First-principles data

[DFT-r2SCAN] Au5Si2Bi2 in P-1: density of states at the Fermi level with spin-orbit coupling = 0.30 per eV per atom
[DFT-r2SCAN] LaIrPt in Imma: density of states at the Fermi level with spin-orbit coupling = 0.18 per eV per atom, cohesive energy with SOC = 6.05 eV atom⁻¹
[DFT-r2SCAN] LiPaNi4 in F-43m: density of states at the Fermi level with spin-orbit coupling = 0.28 per eV per atom
[DFT-r2SCAN] AcPt3Zn2 in P6/mmm: density of states at the Fermi level with spin-orbit coupling = 0.33 per eV per atom
[DFT-r2SCAN] La2NiPt3Sn4 in P-4m2: density of states at the Fermi level with spin-orbit coupling = 0.57 per eV per atom
[DFT-r2SCAN] PtAu3 in R-3m: density of states at the Fermi level with spin-orbit coupling = 0.39 per eV per atom
[DFT-r2SCAN] Ni2Pt5Si in Pbam: density of states at the Fermi level with spin-orbit coupling = 0.49 per eV per atom, cohesive energy with SOC = 5.23 eV atom⁻¹
[DFT-r2SCAN] Pt7ZnSi2 in I4/mmm: density of states at the Fermi level with spin-orbit coupling = 0.42 per eV per atom, cohesive energy with SOC = 5.26 eV atom⁻¹
[DFT-r2SCAN] Ca3NiAu in C2/m: density of states at the Fermi level with spin-orbit coupling = 0.68 per eV per atom
[DFT-r2SCAN] VNi12Sn3 in P4/mmm: density of states at the Fermi level with spin-orbit coupling = 0.28 per eV per atom
[r²SCAN+rVV10] Ba7SrAu3 in Cm: density of states at the Fermi level with spin-orbit coupling = 0.74 per eV per atom
[DFT-r2SCAN] YRhSn3 in I4mm: density of states at the Fermi level with spin-orbit coupling = 0.30 per eV per atom